Calculated properties

compound  space group  functional  remark  result  expt.
Cd4TeSe3  P-43m  HSE06  -  high-frequency dielectric constant 6.39; refractive index n 2.53; birefringence 0.000; sub-gap reflectivity R 0.187; electronic polarizability αe 36.6 Å³ per formula unit  -
AgGaOS  #14  r²SCAN  has imaginary modes  high-frequency dielectric constant 5.39; ionic permittivity 4.21; refractive index n 2.32; birefringence 0.205; sub-gap reflectivity R 0.158; electronic polarizability αe 10.4 Å³ per formula unit  -
CuMnSbO6  #102  HSE06  -  high-frequency dielectric constant 7.49; refractive index n 2.74; birefringence 0.196; sub-gap reflectivity R 0.216; electronic polarizability αe 15.0 Å³ per formula unit  -
TiSnO3  #11  r²SCAN and r²SCAN+rVV10  -  high-frequency dielectric constant 5.63; ionic permittivity 19.0; refractive index n 2.37; birefringence 0.169; sub-gap reflectivity R 0.166; electronic polarizability αe 10.2 Å³ per formula unit  -
rhombohedral SmOF  -  HSE06  -  high-frequency dielectric constant 3.19; refractive index n 1.79; birefringence 0.062; sub-gap reflectivity R 0.079; electronic polarizability αe 4.28 Å³ per formula unit  SmOF (phase not stated): refractive index = 1.82 (at 589 nm)
La2WO6  #19  HSE06  -  high-frequency dielectric constant 4.11; refractive index n 2.03; birefringence 0.029; sub-gap reflectivity R 0.115; electronic polarizability αe 16.3 Å³ per formula unit  -
AlMoO4  Cmmm  r²SCAN+U and HSE06  -  high-frequency dielectric constant 5.22; ionic permittivity 33.1; refractive index n 2.28; birefringence 0.552; sub-gap reflectivity R 0.153; electronic polarizability αe 8.37 Å³ per formula unit  -
BiMnO(AsO4)  P-1  HSE06  -  high-frequency dielectric constant 3.94; refractive index n 1.98; birefringence 0.105; sub-gap reflectivity R 0.109; electronic polarizability αe 13.2 Å³ per formula unit  -
Sr6Ni5O15  #155  r²SCAN+U and HSE06  -  high-frequency dielectric constant 4.88; ionic permittivity 11.6; refractive index n 2.21; birefringence 0.465; sub-gap reflectivity R 0.142; electronic polarizability αe 43.4 Å³ per formula unit  -
DyMn2O5  #55  HSE06  -  high-frequency dielectric constant 5.29; refractive index n 2.30; birefringence 0.305; sub-gap reflectivity R 0.155; electronic polarizability αe 12.3 Å³ per formula unit  -
Mg3CdTe4  P-4m2  HSE06  -  high-frequency dielectric constant 5.42; refractive index n 2.33; birefringence 0.010; sub-gap reflectivity R 0.159; electronic polarizability αe 38.3 Å³ per formula unit  -
chalcopyrite AgGaSe2  #122  HSE06  -  high-frequency dielectric constant 6.99; refractive index n 2.64; birefringence 0.034; sub-gap reflectivity R 0.204; electronic polarizability αe 15.6 Å³ per formula unit  electronic permittivity = 6.8 (chalcopyrite), refractive index = 2.6 (chalcopyrite, mid-infrared), size of the birefringence = 0.033 (at 10600 nm)
KYP4O12  #4  r²SCAN  -  high-frequency dielectric constant 2.58; ionic permittivity 4.17; refractive index n 1.61; birefringence 0.020; sub-gap reflectivity R 0.054; electronic polarizability αe 19.5 Å³ per formula unit  -
AgAuCr2Se4  #187  HSE06  -  high-frequency dielectric constant 8.49; refractive index n 2.91; birefringence 0.075; sub-gap reflectivity R 0.239; electronic polarizability αe 30.9 Å³ per formula unit  -
BaSr3F8  Pm-3m  HSE06  -  high-frequency dielectric constant 2.13; refractive index n 1.46; birefringence 0.000; sub-gap reflectivity R 0.035; electronic polarizability αe 13.4 Å³ per formula unit  -
LiAlCl4  #14  HSE06  -  high-frequency dielectric constant 2.48; refractive index n 1.57; birefringence 0.036; sub-gap reflectivity R 0.050; electronic polarizability αe 11.6 Å³ per formula unit  -
Ba6Y2Ti4O17  #194  r²SCAN  has imaginary modes  high-frequency dielectric constant 4.12; refractive index n 2.03; birefringence 0.049; sub-gap reflectivity R 0.116; electronic polarizability αe 55.2 Å³ per formula unit; maximum polar LO phonon wavenumber 894 cm^-1  -
AgCrF4  #14  r²SCAN+U and HSE06  -  high-frequency dielectric constant 2.70; refractive index n 1.64; birefringence 0.059; sub-gap reflectivity R 0.059; electronic polarizability αe 6.66 Å³ per formula unit; maximum polar LO phonon wavenumber 672 cm^-1  -
Ba2CaIn2O6  #139  r²SCAN  -  high-frequency dielectric constant 4.13; ionic permittivity 18.1; refractive index n 2.03; birefringence 0.061; sub-gap reflectivity R 0.116; electronic polarizability αe 21.4 Å³ per formula unit  -
stannite Cu2FeSnS4  -  r²SCAN and PBEsol+U  -  high-frequency dielectric constant 11.7; ionic permittivity 1.67; refractive index n 3.42; birefringence 0.079; sub-gap reflectivity R 0.300; electronic polarizability αe 29.4 Å³ per formula unit  -
ZrVO4F  #12  r²SCAN  -  high-frequency dielectric constant 4.14; ionic permittivity 10.8; refractive index n 2.04; birefringence 0.105; sub-gap reflectivity R 0.116; electronic polarizability αe 11.5 Å³ per formula unit  -
SeO2  #9  HSE06  -  high-frequency dielectric constant 3.34; refractive index n 1.83; birefringence 0.199; sub-gap reflectivity R 0.086; electronic polarizability αe 4.85 Å³ per formula unit  SeO2 (P42/mbc): refractive index = 1.76 (at 589 nm), size of the birefringence = 0.03 (at 589 nm)
YMoO3  #62  HSE06  -  high-frequency dielectric constant 5.25; refractive index n 2.29; birefringence 0.118; sub-gap reflectivity R 0.154; electronic polarizability αe 8.66 Å³ per formula unit  -
La2O2(O2)  C2/m  HSE06  -  high-frequency dielectric constant 3.81; refractive index n 1.95; birefringence 0.060; sub-gap reflectivity R 0.104; electronic polarizability αe 10.7 Å³ per formula unit  -
CdI2-type GeI2  #164  HSE06  -  high-frequency dielectric constant 7.04; refractive index n 2.65; birefringence 0.557; sub-gap reflectivity R 0.205; electronic polarizability αe 17.0 Å³ per formula unit  -
Tb3SbO7  #63  HSE06  -  high-frequency dielectric constant 3.80; refractive index n 1.95; birefringence 0.008; sub-gap reflectivity R 0.104; electronic polarizability αe 16.9 Å³ per formula unit  -
La3NbO7  C2221  HSE06  -  high-frequency dielectric constant 4.28; refractive index n 2.07; birefringence 0.022; sub-gap reflectivity R 0.121; electronic polarizability αe 20.9 Å³ per formula unit  -
LaMoO4  #15  HSE06  -  high-frequency dielectric constant 4.62; refractive index n 2.15; birefringence 0.123; sub-gap reflectivity R 0.133; electronic polarizability αe 10.8 Å³ per formula unit  -
RuBi4Br2  C2/m  r²SCAN and r²SCAN+rVV10  -  high-frequency dielectric constant 10.3; ionic permittivity 7.17; refractive index n 3.21; birefringence 0.353; sub-gap reflectivity R 0.276; electronic polarizability αe 39.7 Å³ per formula unit  -
K2Hf2O5  #52  r²SCAN  -  high-frequency dielectric constant 3.45; ionic permittivity 13.3; refractive index n 1.86; birefringence 0.092; sub-gap reflectivity R 0.090; electronic polarizability αe 14.5 Å³ per formula unit  -
Cd2Si2As3P  C2  r²SCAN  -  high-frequency dielectric constant 10.9; ionic permittivity 2.50; refractive index n 3.30; birefringence 0.031; sub-gap reflectivity R 0.287; electronic polarizability αe 34.1 Å³ per formula unit  -
La2BiO5  #5  r²SCAN  -  high-frequency dielectric constant 4.77; ionic permittivity 16.0; refractive index n 2.18; birefringence 0.057; sub-gap reflectivity R 0.138; electronic polarizability αe 18.0 Å³ per formula unit  -